PBE0 gives AsCs$_{3}$ (#185) a computed min. direct gap of 1.12 eV.
hybrid DFT (HSE06) gives Dy2O3 (Ia-3) (remark: 4f levels left out) a computed min. direct gap of 5.51 eV. When it is measured, the band gap is 5.0 eV.